## VCu3Zn2 (P4/mmm, No. 123)
r²SCAN results
states at the Fermi level per eV per atom of its element (V 3d): 1.18
states at the Fermi level per eV per atom of its element (Cu 3d): 0.12
states at the Fermi level per eV per atom of its element (Zn 3d): 0.007

## Ba2Pt3Ge5 (Ibam, No. 72)
r²SCAN results
states at the Fermi level per eV per atom of its element (Ba 5d): 0.33
states at the Fermi level per eV per atom of its element (Pt 5d): 0.26
states at the Fermi level per eV per atom of its element (Ge 4s): 0.049
states at the Fermi level per eV per atom of its element (Ge 4p): 0.32

## Sc4MgC2Sb (P-6m2)
r²SCAN results
states at the Fermi level per eV per atom of its element (Sc 3d): 0.47
states at the Fermi level per eV per atom of its element (C 2p): 0.024
states at the Fermi level per eV per atom of its element (Sb 5s): 0.012
states at the Fermi level per eV per atom of its element (Sb 5p): 0.27

## Fe2PdPt8 (C2/m, No. 12)
r²SCAN results
states at the Fermi level per eV per atom of its element (Fe 3d): 0.55
states at the Fermi level per eV per atom of its element (Pd 4d): 0.66
states at the Fermi level per eV per atom of its element (Pt 5d): 0.69